Zn₄TeS₃ (space group P4̄3m) / WC (remark: doubtful: it includes the strain energy of another functional's geometry) / alloy formation enthalpy from the F4̄3m parent compounds ZnS and ZnTe 51.78 meV atom⁻¹